Calculated properties

formula; symmetry; method; net magnetization [μB per atom]
MnFeCoPt; F-43m; r2SCAN; 2.42
Ca2VO4; P42/ncm, No. 138; r2SCAN+U; 0.00